DFT results

Formula	Space group	System	Functional	Remark	Result
tin tantalum fluoride SnTaF7	P21/m	conduction electrons	r²SCAN with spin–orbit coupling	The electrons are so heavy that they may hop rather than move in bands, which the calculation assumes	highest power factor over relaxation time (300 K) 6.2 ×10¹⁰ W/(m K² s); highest power factor over relaxation time (600 K) 9.1 ×10¹⁰ W/(m K² s); highest power factor over relaxation time (900 K) 8.7 ×10¹⁰ W/(m K² s)
hafnium platinum silicide HfPtSi	Pnma	conduction electrons	HSE06 with spin–orbit coupling	-	highest power factor over relaxation time (300 K) 4.4 ×10¹⁰ W/(m K² s); highest power factor over relaxation time (600 K) 13 ×10¹⁰ W/(m K² s); highest power factor over relaxation time (900 K) 21 ×10¹⁰ W/(m K² s)
kukharenkoite-(La) (Ba2La(CO3)3F)	-	hole transport	HSE06 with spin–orbit coupling	-	highest power factor over relaxation time (300 K) 4.5 ×10¹⁰ W/(m K² s); highest power factor over relaxation time (600 K) 8.2 ×10¹⁰ W/(m K² s); highest power factor over relaxation time (900 K) 11 ×10¹⁰ W/(m K² s)
Ga3BN4	Cm	conduction electrons	r²SCAN with spin–orbit coupling	-	highest power factor over relaxation time (300 K) 2.1 ×10¹⁰ W/(m K² s); highest power factor over relaxation time (600 K) 5.8 ×10¹⁰ W/(m K² s); highest power factor over relaxation time (900 K) 10 ×10¹⁰ W/(m K² s)
calcium platinum phosphide CaPtP	Pmc21	conduction electrons	HSE06 with spin–orbit coupling	-	highest power factor over relaxation time (300 K) 5.8 ×10¹⁰ W/(m K² s); highest power factor over relaxation time (600 K) 15 ×10¹⁰ W/(m K² s); highest power factor over relaxation time (900 K) 28 ×10¹⁰ W/(m K² s)
Bi4Ti3O12 (bismuth titanate)	Cc	hole transport	r²SCAN with spin–orbit coupling	The holes are so heavy that they may hop rather than move in bands, which the calculation assumes	highest power factor over relaxation time (300 K) 7.0 ×10¹⁰ W/(m K² s); highest power factor over relaxation time (600 K) 9.9 ×10¹⁰ W/(m K² s); highest power factor over relaxation time (900 K) 11 ×10¹⁰ W/(m K² s)
CuPt-ordered In2AsP	R3m	holes	HSE06 with spin–orbit coupling	-	highest power factor over relaxation time (with a coefficient of at least 100 microvolt per K, 300 K) 5.6 ×10¹⁰ W/(m K² s); highest power factor over relaxation time (with a coefficient of at least 100 microvolt per K, 600 K) 26 ×10¹⁰ W/(m K² s)
bismuth copper aluminum selenide BiCu2AlSe4	I-42m	conduction electrons	r²SCAN with spin–orbit coupling	The undoped crystal's own electrons and holes change the coefficient by 10 μV/K or more up to 10¹⁹ per cm³ at 300 K, up to 10²⁰ at 600 K and up to 10²⁰ at 900 K, and the second set's often at heavier doping and lower temperature too. Those values, of which some even have their sign reversed, hang on the gap, and on giving electrons and holes the same relaxation time. r2SCAN usually makes a gap too narrow. HSE06 gives these bands a gap of 0.38 eV	highest power factor over relaxation time (300 K) 3.8 ×10¹⁰ W/(m K² s); highest power factor over relaxation time (600 K) 13 ×10¹⁰ W/(m K² s); highest power factor over relaxation time (900 K) 22 ×10¹⁰ W/(m K² s)